First-principles data

Compound; Symmetry; System; Theory; Result
GeSSi; Cmcm; -; r²SCAN+rVV10; formation enthalpy -0.2 eV/atom
YFe3Si2; P6/mmm; (10-11) surface; r2SCAN meta-GGA; γ_surf 2.1 J m⁻²
Bi2Sb; R-3m; start: HSE06; G0W0 from HSE06 with spin-orbit coupling; "G0W0 class margin 0.05 eV; signed inversion gap at the G0W0 level (negative when bands are inverted) -1.62 eV; persistent inversion energy in the single-shot GW approximation -0.05 eV"
Bi2Cu4S5; R-3m; -; r2SCAN meta-GGA; formation enthalpy -0.2 eV/atom
zinc-blende cobalt(II) oxide; -; -; r2SCAN meta-GGA; relative total energy ΔE of the NaCl-type polymorph 46 meV atom⁻¹
F3Fe3O5Ti; Pm; -; r²SCAN+U; total magnetic moment per atom 0.4 μ_B/atom
VO2F; Cc; -; r2SCAN meta-GGA; formation enthalpy -2.6 eV/atom
Al2B2MnMo2; Cmmm; -; r2SCAN meta-GGA; formation enthalpy -0.4 eV/atom